Computed values

[r2SCAN+rVV10] SiCl₄ on F/H-terminated GaN(101̄0) (one F atop every surface Ga, one H atop every surface N), non-dissociative adsorption, θ = 1.01 nm⁻² (remark: at best metastable, as a reacted form is lower in r2SCAN+rVV10): shortest nonbonded distance from adsorbate Cl to surface H = 2.74 Å, largest change in Si-Cl bond length on adsorption = -0.012 Å
[r2SCAN+rVV10] SiMe3Cl adsorbed on 4H-SiC(0001), with one H on each top Si atom, non-dissociative adsorption, θ = 1.02 nm⁻²: shortest nonbonded distance from adsorbate Cl to surface H = 3.10 Å
[r2SCAN+rVV10] SiMeCl3 adsorbed on α-cristobalite SiO2(101) with 2.4 OSiMe3 and 2.4 OH per nm², coverage 0.61 per nm², intact (remark: one of several forms of this termination): shortest nonbonded distance from adsorbate Cl to surface H = 2.92 Å, largest change in Si-Cl bond length on adsorption = 0.009 Å, largest change in Si-C bond length on adsorption = -0.004 Å, largest change in C-H bond length on adsorption = -0.001 Å
[r2SCAN+rVV10] θ-TaN(0001) with a full layer of NH in the next N sites and adsorbed SiH₂Cl₂, non-dissociative adsorption, θ = 1.12 nm⁻² (remark: an idealized termination): shortest nonbonded distance from adsorbate Cl to surface H = 2.79 Å, largest change in Si-Cl bond length on adsorption = 0.004 Å, largest change in Si-H bond length on adsorption = 0.001 Å
[r2SCAN+rVV10] adsorbed SiHCl₃ on the NH-terminated TiN(111) surface, with NH groups occupying all of the next N positions, non-dissociative adsorption, θ = 1.08 nm⁻² (remark: an idealized termination): shortest nonbonded distance from adsorbate Cl to surface H = 2.81 Å, largest change in Si-Cl bond length on adsorption = 0.001 Å, largest change in Si-H bond length on adsorption = 0.001 Å
[r2SCAN+rVV10] adsorbed SiCl₄ on a-Si₂N₂O with coverages of 1.7 nm⁻² NH₂, 3.4 nm⁻² OH and 3.4 nm⁻² NH, non-dissociative adsorption, θ = 0.85 nm⁻² (remark: one small patch, and a learned potential made the glass; the surface is metastable, as it has a lower form): shortest nonbonded distance from adsorbate Cl to surface H = 2.72 Å, largest change in Si-Cl bond length on adsorption = 0.014 Å